Calculated properties

| Formula | Symmetry | Functional | Sb EFG Vzz [10²¹ V/m²] | Sb quadrupolar asymmetry parameter ηQ | Highest ¹²¹Sb NQR frequency [MHz] |
|---|---|---|---|---|---|
| ThSbSe | P4/nmm | r2SCAN+rVV10 | -26.93 | 0.00 | 106.1 |
| CdSb-type zinc monoantimonide | - | r2SCAN+rVV10 | 20.44 | 0.55 | 76.43 |
| ZnSb2 | I41/amd | r2SCAN+rVV10 | -36.03 | 0.53 | 135.25 |
| CsBiSb | C2/m | r2SCAN+rVV10 | -47.78 | 0.33 | 184.31 |